DFT results

[r²SCAN+rVV10] bare cubic TaN(100), distorted, surface Ta atom (bonded to 5 N, and to Cl of the adsorbate; 0.6 Å below the adsorbate-free surface's top heavy atom; one of 3 alike) beside reacted InCl3 (split into Cl2In (on Ta) and Cl (on Ta)), coverage 0.65 per nm² (remark: the thin slab distorts; the surface is metastable, as it has a lower form; other products may be lower): shortest bond length Ta-N = 2.17 Å, longest bond length Ta-N = 2.30 Å, bond length Ta-Cl (to the adsorbate) = 2.46 Å